With PBE0-D3(BJ), we obtain for gaseous Ti(C5Me5)Cl3 a shortest Ti-C bond in the coordination sphere of the central atom of 2.336 Å, an upper end of the range of central Ti to ligand C distances of 2.352 Å, a Ti-L bond length (L bound through Cl) of 2.225 Å, an IAO atomic charge at the Ti center of 1.18 e and a Bader charge of the central Ti atom of 1.96 e.
Calculations on gaseous TiCp(NH2)3 (name: triamido(cyclopentadienyl)titanium) with ωB97X-D3(BJ) yield a minimum center–ligand bond length r(Ti–C) of 2.339 Å, a center-to-ligand d_max(Ti–C) of 2.406 Å, a center-to-ligand Ti-N separation of 1.906 Å, a θ_min(Cp–Ti–N) of 111 deg, a ∠(Cp–Ti–N)_max of 126 deg and a minimum bond angle θ(N–Ti–N) of 97 deg.